{"compound": "exchange reaction TaI5(g) + Al(CH3)2Cl(g) → TaClI4(g) + Al(CH3)2I(g)", "method": "ωB97X-D3(BJ)", "r(Ta–Cl) for the bond formed in the first product [Å]": 2.31, "MBO of the newly formed Ta–Cl bond in product 1": 1.17, "first product's Hirshfeld charge on tantalum [e]": 0.38, "Al-I bond length in the second product (bond formed by the reaction) [Å]": 2.47, "MBO(Al–I) for the new bond in the second product": 1.13, "net charge on Al in the second product from Hirshfeld population analysis [e]": 0.53}
{"compound": "reactant complex (RC) for the ligand-exchange reaction Ta(CH3)3Cl2 + BH3 → TaH(CH3)3Cl + BH2Cl in the gas phase", "system": "singlet state", "method": "ωB97X-D3(BJ)", "d(Ta–Cl) for the bond broken by the reaction [Å]": 2.36, "tantalum-chlorine bond order from Mayer analysis for the bond that the reaction breaks": 1.13, "d(B–H) for the bond broken by the reaction [Å]": 1.27, "boron-hydrogen bond order from Mayer analysis for the bond that the reaction breaks": 0.61, "Ta–H separation for the bond created by the reaction [Å]": 1.96, "Ta-H MBO (bond formed on reaction)": 0.36}
{"compound": "exchange reaction TaBr5(g) + Al(CH3)2Cl(g) → TaBr4Cl(g) + Al(CH3)2Br(g)", "method": "ωB97X-D3(BJ)", "r(Ta–Cl) for the bond formed in the first product [Å]": 2.31, "MBO of the newly formed Ta–Cl bond in product 1": 1.17, "first product's Hirshfeld charge on tantalum [e]": 0.50, "Al-Br bond length in the second product (bond formed by the reaction) [Å]": 2.27, "MBO(Al–Br) for the new bond in the second product": 1.12, "net charge on Al in the second product from Hirshfeld population analysis [e]": 0.55}
{"compound": "gaseous TaCl3(OEt)", "system": "name: trichloro(ethoxo)tantalum", "method": "ωB97X-D3(BJ)", "tantalum–chlorine distance (centre to ligand) [Å]": 2.301, "Ta–O distance [Å]": 1.851, "minimum bond angle θ(Cl–Ta–Cl) [degrees]": 100, "largest angle subtended at Ta by two Cl atoms [degrees]": 127, "smallest Cl–Ta–O valence angle [degrees]": 101, "maximum Cl–Ta–O valence angle [degrees]": 129}
{"compound": "gas-phase insertion reaction of SiCl2 with TaCl5 giving Ta(SiCl3)Cl4", "method": "ωB97X-D3(BJ)", "Ta–Cl distance in the product (broken bond) [Å]": 4.09, "MBO(Ta···Cl) for the cleaved bond in the product": 0.03, "Ta-Si distance in the product (new bond) [Å]": 2.56, "Mayer bond order (MBO) of the newly formed Ta–Si bond in the product": 0.85, "Si-Cl distance in the product (new bond) [Å]": 2.03, "Mayer bond order (MBO) of the newly formed Si–Cl bond in the product": 1.24}
{"compound": "gaseous TaCl(NH2)4", "method": "PBE0-D3(BJ)", "central-atom-to-ligand Ta-Cl distance [Å]": 2.413, "shortest Ta-N bond in the coordination sphere of the central atom [Å]": 1.956, "max. Ta-N bond length (central atom to ligand) [Å]": 1.984, "IAO atomic charge at the Ta center [e]": 1.61, "q_Bader(Ta), central atom [e]": 2.77}
{"compound": "exchange reaction Ta(CH3)3Cl2(g) + Si2H6(g) → TaH(CH3)3Cl(g) + SiH3SiH2Cl(g)", "method": "ωB97X-D3(BJ)", "Ta–Cl interatomic distance for the bond that reacts in the first reactant [Å]": 2.33, "Mayer bond order in reactant 1 of the Ta–Cl bond involved in the reaction": 1.11, "first reactant's Hirshfeld charge on tantalum [e]": 0.68, "length of the reacting Si–H bond in the second reactant [Å]": 1.49, "Mayer bond order of the second reactant's reacting silicon–hydrogen bond": 0.95, "net atomic charge of the reacting Si in reactant 2 by Hirshfeld partitioning [e]": 0.2}